Calculated properties

- gas-phase dissociative electron attachment e⁻ + SnCl3(dmae) → SnCl3 + dmae⁻, dmae: 2-dimethylaminoethoxo: ωB97M-V//ωB97X-D3(BJ) (remark: not checked against measurements) thermochemical threshold at 0 K 1.99 eV
- gas-phase reaction P(NMe2)3 + H2O → P(NMe2)2(OH) + HNMe2: CCSD(T)//PBE0-D3(BJ) (remark: not checked against measurements) enthalpy change of the reaction at 298 K -15.2 kJ/mol